Calculated properties

| Compound | Space group | Case | Method | Remark | Result |
|---|---|---|---|---|---|
| PdFeOTe | Pmmn | spins parallel | PBEsol+SOC | - | density of states within about 0.4 eV of the Fermi level 0.741 states/eV per atom; largest spin moment on one atom 2.828 μB; largest orbital moment on one atom, in size 0.074 μB |
| Cr$_4$ZrHf | P$\bar{3}$m1, trigonal | - | r2SCAN | - | volume 14.8 Å³/atom |
| YGa3 | Pm-3m | on the lattice of YPt3 | r2SCAN | without LO-TO splitting | top optical phonon 251 cm-1 |
| Mo$_5$TaTi | Fmm2, orthorhombic | - | EAM (force field) | - | bulk modulus 223 GPa |
| SnIn$_4$Ni$_3$ | P4mm, tetragonal | - | r2SCAN | - | volume 18.2 Å³/atom |
| Sn$_2$HfS$_6$ | C2/m, monoclinic | - | rev-vdW-DF2 | - | mean electron mass 0.67 m_e |
| Bi$_4$Sr$_4$K$_2$RbCs | I4mm, tetragonal | - | HSE06 | - | onset of strong absorption (10 per μm) 2.115 eV; reflectance at 589 nm 28.72 %; refractive index at 589 nm 3.238; extinction coefficient at 589 nm 0.458; refractive index at 193 nm 1.072; extinction coefficient at 193 nm 1.129 |
| AuHf$_3$N | Pm$\bar{3}$m, cubic | -1% equibiaxial strain in (110) | PBEsol | - | volume 16.3 Å³/atom |